Calculated properties

Within DFT (PBEsol), AlNbO4 (aluminium niobate) [F-43m] (remark: without LO-TO splitting) is found to have a top zone-centre optical mode of 1031 cm-1.
Within hybrid DFT (HSE06), Nb3Ru4Ag [I4/mmm] (remark: without LO-TO splitting) is found to have a top zone-centre optical mode of 276 cm-1.
Within DFT (PBEsol), Mg2SiGeAs4 [I-4] (remark: without LO-TO splitting) is found to have a top zone-centre optical mode of 381 cm-1.
Ba2HfO4 [I4/mmm] was studied in DFT (PBEsol) (remark: without LO-TO splitting), where its top zone-centre optical mode equals 541 cm-1.
YNi3Zn2 [P6/mmm] was studied in hybrid DFT (HSE06) (remark: without LO-TO splitting), where its top zone-centre optical mode equals 293 cm-1.
ZrPt3Si2 [P6/mmm] (on the lattice of ZrCo3Si2) was studied in DFT (PBEsol) (remark: without LO-TO splitting), where its top zone-centre optical mode equals 674 cm-1.
Within MACE-MPA-0 (machine-learned potential), B2 NiMn (remark: without LO-TO splitting) is found to have a top zone-centre optical mode of 222 cm-1.
ScZnGaAl [Pmmm] was studied in SevenNet-l3i5 (machine-learned potential) (remark: without LO-TO splitting), where its top zone-centre optical mode equals 274 cm-1.
cubic perovskite BaFeO3 (+2.4% equibiaxial strain in (111)) was studied in PET-OMat-S (machine-learned potential) (remark: without LO-TO splitting), where its top zone-centre optical mode equals 406 cm-1.
Within MACE-MPA-0 (machine-learned potential), ZrNi6Al [P4/mmm] (-1.5% biaxial strain in the (110) plane) (remark: without LO-TO splitting) is found to have a top zone-centre optical mode of 306 cm-1.
Within DFT (r2SCAN), Sr2Cu2CoO2S2 [I4/mmm] (remark: doubtful: the run may have ended in a false, metastable or unconverged electronic or spin state; without LO-TO splitting) is found to have a top zone-centre optical mode of 561 cm-1.
Ba2Cu2Cd2S5 [C2/m] (+2% [001] uniaxial strain, lateral dimensions fixed) was studied in DFT (r2SCAN) (remark: without LO-TO splitting), where its top zone-centre optical mode equals 293 cm-1.
Co4Si [I4/m] was studied in DFT (PBEsol) (remark: without LO-TO splitting), where its top zone-centre optical mode equals 334 cm-1.
ZrRh2Li [P4/mmm] was studied in HSE12s (remark: without LO-TO splitting), where its top zone-centre optical mode equals 453 cm-1.
Within vdW-DF-cx, InZnF3 [Pm-3m] (remark: without LO-TO splitting) is found to have a top zone-centre optical mode of 405 cm-1.
CdZnSi2As4 [I-4] (+1% biaxial strain in the (100) plane) was studied in PBE0 (remark: without LO-TO splitting), where its top zone-centre optical mode equals 398 cm-1.